Calculated properties

fluorite-type Ga2Au, Sn atom occupying a Ga lattice site, 1 of 16 replaced
functional: MACE-MPA-0 (machine-learned potential)
substitution energy E_sub: 0.28 eV

GeSi5 (Imm2), Mg atom occupying a Si lattice site (next to 2 Ge and 2 Si), 1 of 25 replaced
functional: PET-OMat-S (machine-learned potential)
substitution energy E_sub: 1.80 eV

Nb6AsP5 (Cm), Zr substituting for Nb (site 4 of 6), 1 in 18
functional: DFT (PBEsol)
remark: doubtful: it includes the strain energy of another functional's geometry
substitution energy E_sub: -0.32 eV

GaAgO2 (P3m1)
functional: MACE-MPA-0 (machine-learned potential)
c11: 82.64 GPa
c12: 97.97 GPa
c13: 71.59 GPa
c33: 203.5 GPa
c44: 6.25 GPa

SrCaCd4Sb4 (C2/m), (010) surface, 9.4 Å film
functional: AM05
calculated energy gap: 0.87 eV

AlNb6SiC4 (P-6m2), Cl atom occupying a C lattice site (site 2 of 2), 1 of 16 replaced
functional: DFT (PBEsol)
lattice parameter a: 3.137 angstrom
c: 18.63 angstrom
mean dopant–neighbour distance over the 6 closest atoms: 2.450 angstrom
lattice volume change on a per-atom basis: 2.020 %

Al4Cu (C2/m)
functional: MACE-MPA-0 (machine-learned potential)
incompressibility: 85 GPa

Ge2Si3 (R3m), neutral missing Si atom (site 5 of 6), in the silicon-rich limit, using a cell of 40 atoms
functional: DFT (PBE)
ΔE_f: 2.17 eV

MoNbS2Se2 (P-6m2), Cl atom occupying a S lattice site, 1 of 8 replaced
functional: r2SCAN+D3(BJ)
substitution energy E_sub: -0.82 eV

In3PAsSb (100) surface (Imm2), t_film = 11.1 Å
functional: RPBE
ionization energy: 4.57 eV

W9Ge6Si10Sb2 (C2/m), far pair
functional: DFT (PBE)
density of states N(E) averaged over approximately E_F ± 0.4 eV: 0.251 states/eV per atom
pairwise interaction energy ΔE_int (positive = repulsive): -0.146 eV

P, substitutional Sb dopant in a sheet, 3.12% Sb-doped
functional: DFT (PBEsol)
remark: doubtful
ionization energy: 6.07 eV